rev-vdW-DF2 gives ScInN2 (P4/mmm) (remark: doubtful: it includes the strain energy of another functional's geometry) an E_f of -0.92 eV/atom. vdW-DF predicts that a (11-20) slab of rhombohedral Ti2CN (#166) (4.5 Å thin film) has a work function Φ of 3.59 eV. HSE06@PBE predicts that monoclinic HfZrP2Cl2 (#6) has a calculated min. direct gap of 2.593 eV. LDA predicts that cubic Mg3NiO4 (#221) (remark: not the ground state; doubtful) has a net magnetization of 0.00 μ_B/atom. revTPSS gives triclinic Hf4AgZnAl2Ga4 (#2) a calculated bandgap of 0.00 eV. PBE gives a (1 0 0) slab of orthorhombic GeSnO4 (#65) (6.5 Å thin film) an average distance from each atom to its closest neighbor of 1.911 angstrom, a distance between the top and bottom atomic planes of the slab of 6.366 angstrom and a separation of the closest pair of atoms of 1.795 angstrom. MACE-MPA-0 (machine-learned potential) predicts that the (010) surface of Ti2SiGe (Cmmm) (8.6 Å film) has a surface energy of 1.04 J/m^2. PET-OMAD-S (machine-learned potential) gives trigonal AgGaSeTe (#156) a shear modulus (VRH average) of 13.16 GPa, a VRH Young's modulus of 37.04 GPa, a C11 of 80.64 GPa, a C12 of 56.59 GPa, a C13 of 55.34 GPa and a C33 of 104.0 GPa. PBE predicts that a (1 1 0) slab of cubic Mg2ZnPd (#225) (11.4 Å thin film) has a work function Φ of 3.98 eV. PBE+D3 gives a (11-20) slab of trigonal HgZnSeTe (#156) (6.5 Å thin film) an electron affinity (EA) of 3.79 eV. r²SCAN+D3(BJ) gives a free-standing 2D crystal of orthorhombic Bi2O2BrCl (#74) (layer count 1) a calculated bandgap of 3.01 eV. LAK gives trigonal Sr4Al3InSn4 (#156) (remark: doubtful: it includes the strain energy of another functional's geometry) a ΔH_mix relative to SrInSn (P63/mmc) and SrAlSn (P63/mmc) of 9.087 meV/atom. r2SCAN predicts that monoclinic Sn2MoWO10 (#6) has a hole eff. mass (directional harmonic avg.) of 4.756 m_0. PBE+D3(BJ) gives a free-standing 2D crystal of rhombohedral MnGaAlSe4 (#160) (2-layer-thick film) a cleavage energy E_cl of 0.43 J/m^2. PBEsol predicts that the (001) surface of InGaBi2 (P-4m2) (19.2 Å film) has a surface energy of 0.30 J/m^2. LDA predicts that Br substituting for Te in Mg2TeSe (P-4m2) (1 in 8) (remark: doubtful) has a total spin magnetic moment of the cell of 0.500 μB and a maximum local spin moment of 0.047 μB.